Ag<sub>6</sub>AsPTe<sub>8</sub> in Pm, #6 by LDA => density of states within about 0.4 eV of the Fermi energy 0.306 states/eV per atom
MnCo<sub>3</sub>Ga<sub>2</sub> in P-3m1, #164, pressurized to 3 GPa by OFR2 => density of states within about 0.4 eV of the Fermi energy 0.615 states/eV per atom, spin polarisation near the Fermi level 34.13 %, maximum local spin moment 2.950 Bohr magnetons